Computed values

Formula	Space group	Method	Remark	Excess enthalpy over a mechanical mixture of I4̄2m Hg₄SSeTe₂ and I4̄2m Zn₄SSeTe₂ [meV atom⁻¹]
ZnHg₃SSeTe₂	Cm, No. 8	MS2	doubtful: it includes the strain energy of another functional's geometry	1.697